crystal	space group	system	functional	remark	result
Zn2La2AsSbO2	P4mm	under biaxial strain of +0.8% in the (001) plane	HSE06	-	computed smallest direct gap 0.845 eV; energy relative to the unstrained cell 1.258 meV/atom; mean in-plane stress, positive in tension 1.221 GPa
Cd2HgMgSe4	Pmm2	-	evGW0@r2SCAN	-	computed smallest direct gap 1.469 eV
PtZr2	Immm	-	PBEsol	-	transverse speed of sound in a polycrystal 2.378 km/s; elastic Debye temperature 295.3 K
paramontroseite VO2	-	+2.4% (010) biaxial strain, out-of-plane dimension fixed	PBEsol+U	-	net magnetic moment 0.33 μB per atom
Sr2Cu3Ge	R-3m	on the lattice of Sr2Pd3Ge	HSE06	without LO-TO splitting	highest zone-center phonon frequency 155 cm⁻¹
ZrTi5O3	P31m	-	SCAN	-	computed band gap 0.00 eV
Pd4Si	Cmmm	-	vdW-DF	without LO-TO splitting	highest zone-center phonon frequency 322 cm⁻¹
Rh4Cr	I4/m	uniaxially strained by +0.5% along [100]	AM05+SOC	-	net magnetic moment 0.31 μB per atom
Ti2WS2Se4	Cm	-	r²SCAN	-	density of states within about 0.2 eV of the Fermi level 0.358 states/eV per atom
ZnScPO	P4/nmm	cell parameters taken from YZnPO	HSE06	-	computed smallest direct gap 1.683 eV
ZnPt6Mg	Fm-3m	-	SG4	doubtful	density of states within about 0.2 eV of the Fermi level 0.870 states/eV per atom
Zn2SrF6	C2/m	under biaxial strain of +2.4% in the (001) plane	r2SCAN+D3(BJ)-ATM	-	computed smallest direct gap 5.416 eV